DFT results

* sodium erbium yttrium bromide Na<sub>24</sub>Er<sub>7</sub>YBr<sub>48</sub> (P-1): r²SCAN+rVV10 shear modulus 11 GPa, elastic modulus (E) 27 GPa